First-principles data

Calculations on the Ni atom at the [1-100]-axis symmetric tilt grain boundary on the (11-21) plane of hcp Ru (Ru-site substitution at the loosest site, GB area per solute 0.84 nm²) with r2SCAN (remark: this method missed its lab check) yield an impurity segregation energy with respect to the substitutional position in bulk Ru (negative = attractive) of -0.39 eV.
Calculations on interstitial O in a stack of amorphous Ta2O5 between TiN(001) electrodes (1.9 Å from the electrode's outer plane at interface 2, 8.6×10¹³ per cm²) with LAK (remark: one site in one model; not checked against measurements) yield a ΔEf at the gate-electrode Fermi level, O2 molecules as reference of -2.89 eV.
With ωB97M-V//ωB97X-D3(BJ), we obtain for Mo–Br bond cleavage on electron attachment to gas-phase MoBr giving Br⁻ and neutral Mo (remark: not checked against measurements) a thermodynamic threshold (T = 0 K) of -0.02 eV.
Calculations on Br_S in free-standing monolayer 1T-HfS2 with r2SCAN+rVV10 (remark: depends on the cell's size; a lower bound, as the guest's own compounds aren't counted; not checked against measurements) yield an E_f(q = 0), Hf-rich, μ_Br = μ(solid Br) of -2.12 eV and an E_f(q = 0), S-rich, μ_Br = μ(solid Br) of 0.49 eV.
Calculations on Pd on Rh's site in Rh [Fm-3m] with PBEsol + defect scattering theory yield a residual resistivity per atomic percent in the dilute limit of 0.633 μΩ cm per at.%.
Calculations on the etch step (*Si)SiHCl2 + HF(g) + H2O(g) → *SiH + H2O(g) + SiHCl2F(g) (HF breaking the last Si-Si back bond, with H2O as the proton's relay) on (111) surface of silicon with every outermost atom terminated by a single hydrogen atom (in-plane cell area of 1.15 nm²) with HSE06-D3(BJ)//r2SCAN+rVV10 with a CCSD(T) cluster correction (remark: not checked against measurements) yield a combined adsorption energy E_ads of both molecules in the pre-reaction complex (negative if favourable) of -0.67 eV, an energy of reaction for infinitely separated reactants and products of -1.02 eV, a reaction energy ΔEr (free reactants to adsorbed products, desorption excluded) of -1.49 eV and an energy to remove the two co-adsorbed product molecules to the gas phase of 0.47 eV.
With BEEF-vdW on rescaled rev-vdW-DF2 geometries, we obtain for Al/Ir-terminated IrAl(110) with one Ir atom 4.4 Å below the surface replaced by O (off-site relaxation of O) (remark: the same calculation in rev-vdW-DF2 missed its lab check on pure metals) an O_Ir defect formation energy with chemical potentials from gas-phase H2O minus H2 for O and the elemental solid for Ir of 2.57 eV.
Calculations on the removal of one surface atom as AlF3(g) on bare Al(110) following fluorine adsorption, 4.4 × 10¹⁴ cm⁻² F added (cell area 0.90 nm²) with rev-vdW-DF2//r2SCAN+rVV10 (remark: not checked against measurements; a rebuilt layer, which a real surface needn't reach; an upper bound) yield an E_removal (easiest site found, any ligands from the surface) of 1.99 eV.
With rev-vdW-DF2, we obtain for C2H5(ads) → CH3(ads) + CH2(ads) on C49-TiSi2(021) (Si termination, a < c < b) (remark: this method missed its lab check) a forward barrier Ea,fwd, referenced to the adsorbed reactant of 2.08 eV.
Calculations on B trapped at a vacancy of N in titanium nitride [Fm-3m, cubic] (relative to the defect-free crystal, B adjacent to 6 Ti, B2H6 as B source and H2 as by-product, pure N as reservoir for the removed N) with r2SCAN (remark: not checked against measurements) yield an E_sol (no ZPE) of 2.70 eV and an E_sol (with ZPE) of 2.39 eV.
Calculations on the reaction [C4H7O2]* + Mo(CO)6 → [C4H7O2]Mo(CO)5* + CO at a full inhibitor layer of butanoic acid (bound by nPrCOOH + OH* → C4H7O2* + H2O; 3.4 per nm²), less one molecule per cell, on amorphous SiO2 with 4.1 OH per nm² (1.45 nm² cell) with r2SCAN+rVV10 (remark: not checked against measurements; one patch of a glass that a learned potential made; the slab has a lower form) yield an energy of the adsorbed products relative to the separated reactants of 0.35 eV and a reaction energy including product desorption, relative to the separated reactants of 0.37 eV.
Calculations on the reaction BH3(g) → BH2* + H* (dissociative adsorption; BH2 goes to the C atom and H to the Si atom) at an atom of a step's edge and a top atom bonded to it (bare Si and bare C) on 4H-SiC(000-1) with single-bilayer steps and hydrogen passivation everywhere but the reaction site (surface supercell of 2.62 nm²) with r2SCAN+rVV10 yield a B–C distance for the bond formed in the reaction, in the product of 1.53 Å and a H–Si distance for the bond formed in the reaction, in the product of 1.49 Å.
Calculations on an isolated pair of neutral Se and Nb atoms (lowest electronic state found, relative to the separate atoms) with scalar-relativistic CCSD(T) (remark: not checked against measurements) yield an interaction energy at a separation of 0.9 Å of 260.0 eV, an interaction energy at a separation of 1 Å of 169.1 eV, an interaction energy at a separation of 1.1 Å of 110.6 eV, an interaction energy at a separation of 1.3 Å of 46.53 eV, an interaction energy at a separation of 1.4 Å of 28.92 eV and an interaction energy at a separation of 1.5 Å of 16.98 eV.
Calculations on polar orthorhombic Hf0.25Zr0.75O2 with Ce substituting for 3.12% of the cations (unstressed, a single quasi-random Zr24Hf7CeO64 supercell, uniform P reversal in which polar and spacer layers trade places) with LDA (remark: not checked against measurements) yield an energy of the switched state relative to the initial state, with the dopant sites unchanged of -1.0 meV per formula unit and a ferroelectric polarization Ps along c, half of the total reversal 2P_s of 55.1 μC cm⁻².
Calculations on a Zn atom (neighbours O at 1.89, 1.92 and 1.92 Å; nearest metal Zn at 3.06 Å; 2.65 Å from the defect) at an O vacancy (charge +2; the missing O was bonded to 1 In and 3 Zn; nearest metals In at 2.3 Å, Zn at 2.4 Å, Zn at 2.5 Å, Zn at 2.7 Å and Zn at 3.3 Å) in amorphous In-Zn-O with In:Zn = 1:2 with r2SCAN ΔSCF (remark: not checked against measurements; a learned potential made the glass; without the cell's charged background, about 0.2 eV higher per unit of positive charge) yield a core-electron binding energy shift ΔCEBE of Zn 2p from the Zn mean in the defect-free film of 0.65 eV.
Calculations on polar orthorhombic ZrO2 with Sn substituting for 3.12% of the cations (unstressed, a single quasi-random Zr31SnO64 supercell, uniform P reversal in which polar and spacer layers trade places) with LDA (remark: not checked against measurements) yield an energy of the switched state relative to the initial state, with the dopant sites unchanged of -0.1 meV per formula unit and a ferroelectric polarization Ps along c, half of the total reversal 2P_s of 55.7 μC cm⁻².
Calculations on an O atom (of a hydroxyl; neighbours In at 2.27 Å (which has 5 O), In at 2.39 Å (6 O), In at 2.43 Å (6 O); H at 0.976 Å; 0.98 Å from the defect) at interstitial H (charge +1; as a hydroxyl; nearest metals In at 2.4 Å, In at 2.5 Å, In at 2.6 Å, In at 2.8 Å and In at 3.3 Å) in amorphous In-Zn-O with In:Zn = 5:1 with r2SCAN ΔSCF (remark: a learned potential made the glass; without the cell's charged background, about 0.2 eV higher per unit of positive charge) yield a core-electron binding energy shift ΔCEBE of O 1s from the O mean in the defect-free film of 1.28 eV.
With PBEsol, we obtain for TiO2 (anatase, 8 f.u.) with 2 of the Ti sites occupied by Y and 1 of the O sites vacant (lowest in energy of the arrangements tried, cell shape and volume relaxed, space group P1) (remark: not checked against measurements; the anatase cell is probably only metastable; the anatase cell is partly reconstructed) an ω_min of the optical phonons at Γ (23-atom cell, nonanalytic term excluded) of 64 cm-1 and a highest zone-centre optical phonon frequency in the 23-atom cell without LO-TO splitting of 911 cm-1.
With harmonic transition-state theory on r2SCAN+rVV10//rev-vdW-DF2, we obtain for *CH2CCHCCH2 → *CH2CCHCCH + *H over Mo(111) (remark: the same calculation in rev-vdW-DF2 missed its lab check on barriers) a log10 of the forward rate coefficient in s⁻¹ at 200 °C of 10.5, a log10 of the forward rate coefficient in s⁻¹ at 300 °C of 10.9, a log10 of the forward rate coefficient in s⁻¹ at 400 °C of 11.2 and a base-10 logarithm of the per-site reverse rate constant in s⁻¹ at 300 °C and unit coverages of 5.6.
With LAK + Boltzmann transport with a constant relaxation time, we obtain for Ti3Rh5 [Pbam, orthorhombic] (relaxed using the r2SCAN functional, c the shortest axis and b the longest) (remark: the same calculation in r2SCAN missed its lab check on Hall coefficients for a constant mean free path) a weak-field ordinary Hall coefficient at 295 K with the magnetic field along the a axis of 4.68 ×10⁻¹⁰ m³/C, an ordinary RH (B ∥ b, B → 0, 295 K) of 1.85 ×10⁻¹⁰ m³/C, an initial slope dρ_H/dB of the ordinary Hall resistivity at 295 K for B ∥ c (negative if electron-like) of 6.74 ×10⁻¹⁰ m³/C and an ordinary ⟨RH⟩ (295 K, B → 0, orientation average) of 4.43 ×10⁻¹⁰ m³/C.
Calculations on a H interstitial (H_i) in rutile titanium dioxide [P4_2/mnm, tetragonal] (charge +1, Cs symmetry, local vibrational mode: the highest of 2, mainly a stretch of O-H) with r2SCAN (remark: the perfect host has unstable modes in r2SCAN; the neighbours' giving way would lower it by roughly 1%) yield a single-mode anharmonic fundamental ν01 of 3322 cm-1, a first overtone ν02 (anharmonic) of 6417 cm-1, an anharmonic fundamental ν01 after H → D isotopic substitution of 2459 cm-1, an anharmonic H/D frequency ratio of 1.351 and a relative anharmonic correction to the harmonic frequency of -5.8 %.
Calculations on Si substituting for Cu at the (112)[1-10] symmetric tilt grain boundary in θ-CuAl2 (one solute atom per 0.83 nm²) with RPBE (remark: not checked against measurements) yield a min E_seg vs. substitutional solute in bulk CuAl2 (E_seg < 0: segregation favored) of 0.23 eV.
With r2SCAN, we obtain for a Ga atom (bonded to 4 O; 3.62 Å from the defect) at interstitial H (charge -1; as a hydroxyl; nearest metals Ga at 2.4 Å, In at 2.8 Å, In at 2.8 Å, Ga at 2.9 Å and Zn at 2.9 Å) in amorphous InGaZnO4 of low density (5.53 g/cm³) (remark: not checked against measurements; a learned potential made the glass; it may ionize in a larger cell; metals trap two of the electrons, and in HSE06 such forms are almost never as stable as charge +1; includes a lasting rearrangement of the glass; without the cell's charged background, about 0.2 eV higher per unit of positive charge; with the core hole its sign may differ) an initial-state Ga 1s binding energy relative to the average for gallium in the defect-free film of 0.26 eV and an initial-state contribution to the Ga 1s binding energy shift, referenced to the same atom with no defect present of -0.01 eV.
Calculations on Hf0.5Zr0.5O2 in the monoclinic P21/c structure, Ge content 3.12% of cation sites, uncompensated oxygen-vacancy content 3.12% of oxygen sites (stress-free, Zr16Hf15GeO62 SQS supercell, one configuration) with HSE06 (remark: not checked against measurements) yield a pseudocubic short-axis length of 5.138 Å, an intermediate pseudo-cubic cell parameter of 5.176 Å and a longest pseudocubic lattice parameter of 5.325 Å.
With r2SCAN+rVV10, we obtain for the reaction C6H13S* + H2 → HexSH + H* at a full inhibitor layer of hexanethiol (bound by HexSH → C6H13S* + ½ H2; 6.1 per nm²) on clean Cu(111) (supercell area of 1.48 nm²) (remark: this method missed its lab check on layers' densities and losses; a higher saddle may lie on the way) a transition-state energy relative to the separated reactants of 1.19 eV and a largest barrier from any local minimum along the path of 0.84 eV.
With r2SCAN, we obtain for a recoiling O atom in MgO [Fm-3m] (bonded to 6 Mg, 184-atom cell at 0 K, kicked about 3° off [100], 3° from pointing at a bonded neighbour, on a line that passes 0.1 Å from the Mg atom 2.1 Å ahead, one trajectory after a recoil of 106 eV) (remark: not checked against measurements) a trajectory maximum of E_pot − E_pot(perfect crystal) of 66.25 eV.
Calculations on the reaction O-[C3H9Si]* + Mo(NtBu)2(NMe2)2 → O-Mo(NtBu)2(NMe2)* + [C3H9Si]NMe2 (Mo(NtBu)2(NMe2)2 = bis(tert-butylimido)bis(dimethylamido)molybdenum) at a full inhibitor layer of (dimethylamino)trimethylsilane (bound by SiMe3(NMe2) + H* → SiC3H9* + C2H7N; 2.7 per nm²), less one molecule per cell, on a-Al2O3 slab with 7.2 surface OH per nm² (1.11 nm² surface unit cell, gas-phase pressure of 10 Pa) with transition-state theory on r2SCAN+rVV10 (remark: not checked against measurements; crowded by its periodic images; one patch of a glass that a learned potential made; the slab has a lower form; with estimated vibrations) yield a log10(r_net / s⁻¹) per site at 150 °C, competing reactions neglected of -13.2, a log10(r_net / s⁻¹) per site at 250 °C, competing reactions neglected of -11.8 and a log10(r_net / s⁻¹) per site at 350 °C, competing reactions neglected of -10.8.
Calculations on a Ta atom occupying a Hf lattice site (Ta_Hf) in monoclinic hafnium oxide (total spin moment of 0 μB in the +1 charge state and 1 μB in the 0 charge state) with HSE06 (remark: the host also self-traps holes; such energies were too low in their lab check) yield a vertical photoluminescence energy for hole capture at charge 0 of 3.69 eV and an E_opt (vertical), hole photoionization to the valence band from charge +1 of 5.42 eV.
With PBEsol, we obtain for tetragonal P42/nmc Hf0.5Zr0.5O2 with Co substituting 6.25% of the cation sites and charge-compensating vacancies on 3.12% of the O sites (stress-free, Hf15Zr15Co2O62 SQS supercell, one configuration) (remark: the same calculation in r2SCAN+rVV10 missed its lab check) a mean static relative permittivity at constant strain of 43.4, a lowest principal static κ at fixed strain of 21.7, a second-largest principal static permittivity at constant strain of 41.6 and a greatest principal value of the static relative permittivity tensor at zero strain change of 66.7.
With ωB97M-V//ωB97X-D3(BJ), we obtain for the gas-phase bond fission of HfCl2(NH3) yielding HfCl(NH3) + Cl (remark: not checked against measurements; spin-contaminated) a bond dissociation energy at 0 K of 4.96 eV.
With r2SCAN+rVV10, we obtain for single In atom on bicrystalline freestanding monolayer h-BN, 21.8° tilt boundary, 5-7 ring structure with N-N bonds (adsorption from the upper side, relaxed) a q_Bader(In) of 0.69 e, a Hirshfeld spin moment of In of 0.01 Bohr magnetons, a total spin moment of the cell of 1 Bohr magnetons and a r_min(In–N) of 2.29 Å.
With a collision-limit estimate on r2SCAN-D4//PBE0-D3(BJ), we obtain for the gas-phase reaction AlMe2Cl(PH3) → AlMe2Cl + PH3 (remark: not checked against measurements) an upper-limit estimate of log10(k∞ / s⁻¹) at T = 200 °C of 11.5, an upper-limit estimate of log10(k∞ / s⁻¹) at T = 300 °C of 12.4 and an upper-limit estimate of log10(k∞ / s⁻¹) at T = 400 °C of 13.0.